MS0 run on HgGeSe [P3m1, #156], (11-20) surface, 7.9 Å thin film (remark: doubtful: it includes the strain energy of another functional's geometry) finished: γ_surf = 0.15 J m⁻²
hybrid DFT (HSE06) run on titanium nitride (Ti4N) [Pm-3m, #221] finished: calculated Eg = 0.00 eV
HISS run on MgCN2 [I-42d], (110) surface, 15.8 Å film (remark: doubtful: the cells may differ in a second way, such as a distortion that only some of them made, so their differences needn't come from the stated change) finished: conduction band minimum below the vacuum level = 1.71 eV
DFT (PBEsol) run on V-Pd-Ni compound V2Pd9Ni [P4/mmm, #123], Pt_Pd (site 2 of 4), 1/36 substitution finished: density of states within about 0.4 eV of the Fermi energy = 1.245 states/eV per atom, spin polarisation in the vicinity of the Fermi level = 12.12 %, net magnetic moment of the simulation cell (spin only) = 0.285 Bohr magnetons, maximum site-projected spin moment = 0.203 Bohr magnetons
HISS run on magnesium cadmium zinc telluride (MgCdZnTe3) [Imm2, #44], (010) surface, 6.7 Å thin film finished: ionization potential = 6.08 eV
DFT (LDA) run on CsPSSe2 [Immm, #71], (110) surface, 5.7 Å thin film (remark: doubtful: it includes the strain energy of another functional's geometry) finished: γ_surf = 0.13 J m⁻²
DFT (PBEsol) run on TaNb2Co9, (0001) film, about 12 Å thick (on the ordered crystal's own axes) finished: work function Φ = 4.88 eV
DFT (r2SCAN) run on V-Mo-Ru compound VMoRu [P4/nmm, #129], (110) surface, 8.5 Å thin film finished: γ_surf = 2.71 J m⁻²
hybrid DFT (HSE06) run on Ge2Si [C2221], P substituting for Ge (site 2 of 3), 1 in 32 finished: calculated max. energy gap near EF = 1.098 eV, calculated electronic gap between occupied and empty levels = 0.000 eV
DFT (r2SCAN) run on Y-Ti-Rh compound YTi2Rh2 [I4/mmm, #139] finished: density of states within about 0.2 eV of the Fermi energy = 0.969 states/eV per atom
PBEsol+SOC run on potassium samarium sulfide (KSmS2) [R-3m, #166] finished: net magnetization = 1.24 Bohr magnetons per atom
DFT (PBEsol) run on scandium aluminum nitride (ScAl5N6) [P31m, #157] finished: lowest zone-center optical phonon frequency (negative if imaginary) = 222.1 cm⁻¹
OFR2 run on zirconium copper antimonide (Zr5CuSb3) [P6_3/mcm, #193], Hf_Zr (8-fold site), 1/20 substitution (remark: doubtful: it includes the strain energy of another functional's geometry) finished: substitution energy = 0.40 eV
DFT (PBEsol) run on titanium tungsten carbide (Ti2W2C3) [C2/m, #12] finished: calculated Eg = 0.00 eV
DFT (r2SCAN) run on La2Ti2SiO9 [C2/m, #12] (remark: doubtful: it includes the strain energy of another functional's geometry) finished: formation energy per atom = -3.49 eV/atom
rMS-RPBEl run on magnesium lead tin sulfide (MgPbSnS3) [P3m1, #156], Ag_Sn (site 1 of 2), 1/8 substitution finished: calculated max. energy gap near EF = 0.508 eV, calculated electronic gap between occupied and empty levels = 0.000 eV